{"compound": "α-cristobalite SiO₂(101) with 4.9 Q³ silanols/nm²", "system": "N atom (in C10H18HfNO; bonded to 2 C and Hf) of the adsorbed product of the step O-Hf(C5H5)(NMe2)2* + iPrOH → O-Hf(C5H5)(NMe2)(OiPr)* + HNMe2 (earlier: HfCp(NMe2)3 binds at O-H and loses NMe2 as HNMe2), coverage 0.61 per nm²", "method": "r²SCAN ΔSCF on r²SCAN+rVV10 geometries", "remark": "not checked against measurements; the product may have lower forms", "N 1s BE shift with respect to N attached to 2 C and one Hf in the free CpHf(NMe2)3 molecule [eV]": 0.20, "initial-state contribution to the N 1s core-level shift relative to N bonded to 2 C and Hf in gas-phase HfCp(NMe2)3 [eV]": 0.70, "N 1s binding energy shift due to final-state effects (reference: N attached to 2 C and one Hf in an isolated CpHf(NMe2)3 molecule) [eV]": -0.50}
{"compound": "monoclinic gallium(III) oxide", "system": "N_O-Cl_O, charge 0, on the O site with 3 Ga at 1.84 to 1.94 Å and the O site with 4 Ga at 1.87 to 2.07 Å, atom: N with 4 Ga at 1.87 to 1.96 Å, part of the defect", "method": "r²SCAN ΔSCF", "remark": "such values missed their lab check", "N 1s BE shift referenced to the nitrogen-on-oxygen defect with charge -1 [eV]": 0.69, "initial-state N 1s binding-energy shift with respect to the N_O defect with charge -1 [eV]": 0.73, "core-hole screening contribution to the N 1s binding-energy shift with respect to substitutional N_O with charge -1 [eV]": -0.04}
{"compound": "aluminum nitride (AlN)", "system": "Si_N center, charge -1, atom: N with 4 Al at 1.85 to 1.90 Å, 3.2 Å from the defect", "method": "r²SCAN ΔSCF", "remark": "such values missed their lab check", "N 1s core-level shift (CLS) referenced to the ideal bulk crystal [eV]": -0.73, "N 1s initial-state CLS vs. defect-free bulk [eV]": -0.66, "final-state contribution to the N 1s core-level shift relative to the perfect crystal [eV]": -0.07}
{"compound": "gallium(III) nitride (GaN)", "system": "Fᵢ center, charge +1, atom: N with 1 F at 1.52 Å and 3 Ga at 1.96 to 2.00 Å, 1.5 Å from the defect", "method": "r²SCAN ΔSCF", "remark": "such values missed their lab check; less sure, as charge may have moved towards the hole", "N 1s core-level shift (CLS) referenced to the ideal bulk crystal [eV]": 2.54, "final-state contribution to the N 1s core-level shift relative to the perfect crystal [eV]": -0.11}
{"compound": "Al₀.₂₅Ga₀.₇₅N with Si₃N₄ films on its polar faces", "system": "N atom (bonded to 1 Si at 1.94 Å and 3 Ga at 1.97 to 2.13 Å; 1.9 Å from the defect's centre; 0.6 Å into the Al0.25Ga0.75N from the interface at the N face (000-1) of Al0.25Ga0.75N) at a Si dangling bond (backed by three N) (charge +1; 0.6 Å into the amorphous Si3N4 from the interface at the N face (000-1) of Al0.25Ga0.75N) in a stack", "method": "HSE06 ΔSCF", "remark": "atoms' shifts narrowly missed their lab check; one small model of the interface", "N 1s BE shift (reference: mean line position inside defect-free Al₀.₂₅Ga₀.₇₅N) [eV]": 1.05}
{"compound": "clean W(110)", "system": "N atom (bonded to 2 H and C, and to W of the surface) of intact adsorbed aniline, coverage 0.88 per nm²", "method": "r²SCAN ΔSCF on r²SCAN+rVV10 geometries", "remark": "not checked against measurements", "core-level N 1s binding-energy shift (relative to N bonded to 2 H and C in gaseous aniline, after adding the adsorbate-free surface's work function) [eV]": 0.17, "initial-state part of the N 1s shift (relative to N bonded to 2 H and C in gaseous aniline, after adding the adsorbate-free surface's work function) [eV]": 2.82, "final-state (screening) part of the N 1s shift (relative to N bonded to 2 H and C in gaseous aniline, after adding the adsorbate-free surface's work function) [eV]": -2.65}
{"compound": "β-Si3N4", "space_group": "P63/m", "system": "C on Si's site next to interstitial H, charge -1, atom: N with 2 Si at 1.62 Å, 1.8 Å from the defect", "method": "HSE06 ΔSCF on r²SCAN geometries", "remark": "such values missed their lab check", "N 1s binding energy shift with respect to the corresponding site in the pristine bulk [eV]": -3.17, "N 1s binding energy minus its site-averaged value in the defect-free lattice [eV]": -3.47}
{"compound": "clean Ru(0001)", "system": "N atom (in C10H24N3W; bonded to 2 C and W) of reacted W(NtBu)2(NMe2)2 (split into C10H24N3W (on Ru) and C2H6N (on Ru)), coverage 0.63 per nm²", "method": "r²SCAN ΔSCF on r²SCAN+rVV10 geometries", "remark": "not checked against measurements; other products may be lower", "core-level N 1s binding-energy shift (relative to N bonded to 2 C and W in gaseous W(NtBu)2(NMe2)2, after adding the adsorbate-free surface's work function) [eV]": -0.10, "initial-state part of the N 1s shift (relative to N bonded to 2 C and W in gaseous W(NtBu)2(NMe2)2, after adding the adsorbate-free surface's work function) [eV]": 1.84, "final-state (screening) part of the N 1s shift (relative to N bonded to 2 C and W in gaseous W(NtBu)2(NMe2)2, after adding the adsorbate-free surface's work function) [eV]": -1.94}